r2SCAN+rVV10//rev-vdW-DF2 gives the reaction Ru(acac)2(CO)2* → Ru(acac)(CO)2* + acac* on Ru(0001) precovered with 7.5 H per nm² (1.59 nm² cell, acac: acetylacetonate) (remark: the same calculation in rev-vdW-DF2 missed its lab check on clean surfaces' barriers; the saddle is mainly another motion than the bond's breaking; the clean surface's value is doubtful) a TS energy shift, covered minus clean surface, gas-referenced of 0.50 eV.